Within r2SCAN+rVV10, C2H4 on an initially clean (10-10) surface of GaN (coverage 1.01 per nm², intact) is found to have a surface deformation energy of 0.84 eV, an adsorbate deformation energy of 2.30 eV, an interaction energy of the deformed adsorbate and surface of -4.90 eV, an Ec^nl contribution to E_ads of -0.22 eV, an adsorption-induced change in zero-point energy of 0.11 eV and a highest harmonic wavenumber of the adsorbate of 3108 1/cm.

SiMe3(NMe2) adsorbed on bare anatase TiO2(001) (coverage 0.78 per nm², intact) was studied in r2SCAN+rVV10 (remark: the clean slab may have lower forms; the real surface's reconstruction is left out), where its surface deformation energy equals 0.45 eV, its adsorbate deformation energy equals 0.34 eV, its interaction energy of the deformed adsorbate and surface equals -2.87 eV and its Ec^nl contribution to E_ads equals -0.58 eV.

Ta(NtBu)(NEt2)3 adsorbed on Si(111), with one CH3 on each top Si atom (coverage 0.65 per nm², intact) was studied in r2SCAN+rVV10, where its surface deformation energy equals 0.01 eV, its adsorbate deformation energy equals 0.03 eV, its interaction energy of the deformed adsorbate and surface equals -0.82 eV and its Ec^nl contribution to E_ads equals -0.66 eV.

Within r2SCAN+rVV10, HN(CH3)2 on clean Cu(110) (coverage 0.93 per nm², intact) is found to have a surface deformation energy of 0.04 eV, an adsorbate deformation energy of 0.02 eV, an interaction energy of the deformed adsorbate and surface of -1.36 eV and an Ec^nl contribution to E_ads of -0.31 eV.

acetylacetone (enol) adsorbed on fluorinated wurtzite ZnO(0001), with 5.6 bridging F per nm² (coverage 0.92 per nm², intact) was studied in r2SCAN+rVV10 (remark: the slab has an unscreened polarization field; a bond of the surface opens), where its surface deformation energy equals 1.57 eV, its adsorbate deformation energy equals 1.48 eV, its interaction energy of the deformed adsorbate and surface equals -4.87 eV and its Ec^nl contribution to E_ads equals -0.47 eV.